When the neutral v_Al defect (site 1 of 6) in ordered Ga0.25Al0.75As (P3m1) (calculated in a cell of 64 atoms) is calculated with r2SCAN (remark: doubtful: the moment doesn't fit the electron count, so bands are partly filled on this k-mesh), the calculated largest E_g near the Fermi energy is 0.953 eV and the calculated energy separation between the highest filled and lowest empty states is 0.000 eV. In the lab, undoped Ga0.25Al0.75As (alloy, F-43m) shows a band gap of 2.0 eV (300 K, indirect, Schottky barrier photoresponse). When the Se_S defect (next to 4 Sc) in Sc5AgS8 (I-4m2) (1-in-16 replacement) is calculated with PBEsol, the substitution energy E_sub is 0.47 eV. We ran HSE06 on PdSeO3 (C2/m) and found that its calculated E_g^dir is 2.510 eV. We ran r2SCAN on the Au_Ni defect (site 5 of 5) in Co2Pd7Ni5 (P3m1) (20% Au substitution) and found that its length of lattice vector a is 2.707 Å, its lattice parameter c is 30.06 Å, its average distance from the impurity site to the 12 nearest atoms is 2.772 Å and its ΔV_atom/V_atom is 4.139 %. We ran PBEsol on a thin (010)-oriented layer of Sc5HfZn6 (parent-cubic {110} orientation, thickness of about 14 Å, with replacement of the outermost scandium by zirconium) and found that its WF is 4.11 eV. We ran r2SCAN+SOC on the (100) surface of VGeSb (P4/nmm) (3.6 Å thick layer) and found that its ionization potential is 4.50 eV. When the Ni_Pd defect in TaPd2 (Immm) (1-in-18 replacement) is calculated with PBEsol, the substitution energy E_sub is 0.48 eV. We ran HSE06 on the neutral Co_i defect in HfCoSi (Pnma) (calculated in a cell of 24 atoms) and found that its density of states within about 0.4 eV of the Fermi energy is 0.382 states/eV per atom. We ran HSE06 on the (001) surface of VNbO4 (I4_1/a) (10.1 Å thick layer) (remark: doubtful: it includes the strain energy of another functional's geometry) and found that its γ_surf is 0.16 J/m². We ran vdW-DF-cx on the (100) surface of CaNi2Cu4 (I4/mmm) (9.3 Å film) (remark: doubtful: it includes the strain energy of another functional's geometry) and found that its γ_surf is 1.84 J/m². When Pb substituting for Ge in SrCo2GeP (I4mm) (1 in 5) is calculated with BEEF-vdW, the density of states within about 0.4 eV of the Fermi energy is 0.617 states/eV per atom. We ran PBEsol on the neutral Y_Mg defect in Mg3Y3PdAuCu (P3) (27-atom supercell, referenced to the pure elements) and found that its defect formation energy is 0.54 eV. When the (11-20) surface of WMo2Ru3 (P-6m2) (4.1 Å thick layer) is calculated with r2SCAN, the γ_surf is 2.82 J/m². When the (111) surface of Ti6In2N (Fm-3m) (14.3 Å thick layer) is calculated with r2SCAN, the mean NN distance is 2.276 Å, the slab thickness between the outermost nuclei is 12.70 Å and the shortest interatomic distance is 2.044 Å. When the Co_Cr defect in InCrO2 (R-3m) (1-in-7 replacement) is calculated with r2SCAN (remark: doubtful: the run may have ended in a false, metastable or unconverged electronic or spin state), the length of lattice vector a is 3.004 Å, the lattice parameter c is 19.45 Å, the average distance from the impurity site to the 6 nearest atoms is 2.033 Å and the ΔV_atom/V_atom is 0.042 %. When the (110) surface of Sr2GeN2 (Cmce) (9.7 Å thick layer) is calculated with GAM, the calculated E_g^dir is 0.578 eV. We ran PBEsol on the neutral v_Se defect in Ba4BiSe2 (I4_1/amd) (28-atom supercell, referenced to the pure elements) and found that its defect formation energy is 4.36 eV. We ran LAK on Zr6AlGaP (P-6) and found that its density of states within about 0.4 eV of the Fermi energy is 0.798 states/eV per atom. When Pd3Cu2Au3 (Amm2) is calculated with PET-OMAD-S (machine-learned potential), the incompressibility is 173 GPa. When a 2D sheet of ordered Hf0.8Zr0.2Se1.6Te0.4 (Cm) (1 ML) is calculated with r2SCAN+D3(BJ)-ATM, the ionization potential is 5.19 eV. We ran OFR2 on a neutral Al vacancy (site 2 of 4) in TiWPt2Al4 (Pmm2) (32-atom cell) and found that its density of states within about 0.4 eV of the Fermi energy is 0.597 states/eV per atom. We ran r2SCAN on the (010) surface of Fe4Pd3Ni (C2/m) (5.4 Å film) and found that its mean NN distance is 2.454 Å, its slab thickness between the outermost nuclei is 4.273 Å and its shortest interatomic distance is 2.353 Å. We ran BLYP on the Na_V defect in zircon-type LuVO4 (I4_1/amd) (1-in-6 replacement) and found that its cell spin magnetic moment is 4 μ_B and its largest single-site spin moment (m_max) is 0.780 μ_B. We ran EAM (force field) on the (110) surface of Fe4Co3Pd (I4_1/amd) (10.2 Å thick layer) and found that its γ_surf is 1.70 J/m². When Te substituting for Se (site 1 of 6) in a sheet of WMo4S4Se6 (1 in 12) is calculated with HSE06 (remark: doubtful), the ionization potential is 6.04 eV. We ran PBEsol on ordered Cd0.5Mg0.5S0.25Se0.75 (Cm) and found that its calculated band-gap energy is 1.22 eV. We ran r2SCAN+D3(BJ) on a neutral Ga vacancy (site 1 of 2) in In3GaSe4 (P1) (32-atom cell) and found that its mean radial displacement of the defect's first coordination shell (positive outward) is -0.404 Å and its displacement d_max of the most displaced host atom is 0.875 Å. We ran r2SCAN on SrAgSi (P6_3/mmc) and found that its density of states within about 0.4 eV of the Fermi energy is 0.676 states/eV per atom. When ZrI3 (P-31m) is calculated with optB88-vdW, the calculated largest E_g near the Fermi energy is 0.356 eV and the calculated energy separation between the highest filled and lowest empty states is 0.000 eV. When TaNbW4 (P-3m1) is calculated with PBEsol (remark: without LO-TO splitting), the highest-frequency Γ mode without LO–TO splitting is 263 cm^-1. We ran MACE-MPA-0 (machine-learned potential) on GdZnSn2 (P4/nmm) and found that its frequency of the lowest Γ-point optical mode (negative values denote imaginary frequencies) is 46.44 cm^-1. We ran r2SCAN on CuRh5Al9 (R3) and found that its density is 5.973 g/cc, its mean NN distance is 2.496 Å, its length of lattice vector a is 7.191 Å, its lattice parameter c is 15.29 Å, its average nearest-neighbor distance around Cu (CN = 11) is 2.659 Å and its average nearest-neighbor distance around Rh (CN = 11) is 2.641 Å.